Calculated properties

When a surface O atom (bonded to H and 2 Al; accepting an H bond from O; level with the surface's top heavy atom; one of 21 alike) of hydroxyl-terminated α-Al2O3(0001) at a bridging OH coverage of 15.3 nm⁻² is calculated with r2SCAN+rVV10, the r(O-H) is 0.96 Å, the O-Al bond length (min) is 1.83 Å, the distance from O to its farthest bonded Al neighbor is 1.94 Å and the d(H···A) of the H-bond accepted from O is 2.12 Å.

We ran r2SCAN+rVV10 on an O atom (in a molecule with no bond to the surface; bonded to H and C; donating an H bond to O) of intact adsorbed HCOOH on α-cristobalite SiO2(101) with 4.9 single silanols per nm² (coverage 0.61 per nm²) and found that its r(O-H) is 1.00 Å, its r(O-C) is 1.30 Å, its H···A contact length of the donated hydrogen bond (A = O) is 1.63 Å and its height z (z = 0 at the top heavy atom of the adsorbate-free surface) is 1.6 Å.

We ran r2SCAN+rVV10 on a surface O atom (bonded to H and 2 Hf, and to Mo of the adsorbate; donating an H bond to O; 0.5 Å below the adsorbate-free surface's top heavy atom) beside the adsorbed product of the step Mo(CO)6 → Mo(CO)5* + CO on hydroxylated monoclinic HfO2(-111), with 2.3 terminal OH and 2.3 bridging OH per nm² (coverage 0.76 per nm²) (remark: the product may have lower forms) and found that its r(O-H) is 1.02 Å, its O-Hf bond length (min) is 2.23 Å, its distance from O to its farthest bonded Hf neighbor is 2.25 Å, its surface–adsorbate O–Mo bond length is 2.35 Å and its H···A contact length of the donated hydrogen bond (A = O) is 1.60 Å.

When an O atom (in C5H9O2; bonded to H and C; donating an H bond to O) of reacted acetylacetone (enol) (turned into C5H9O2 (with H from the slab, on Si)) on H–Si(110) (one Si–H bond per top-layer atom) (at a coverage of 0.80/nm²) is calculated with r2SCAN+rVV10 (remark: other products may be lower), the r(O-H) is 0.97 Å, the r(O-C) is 1.36 Å, the H···A contact length of the donated hydrogen bond (A = O) is 2.02 Å and the height z (z = 0 at the top heavy atom of the adsorbate-free surface) is 3.0 Å.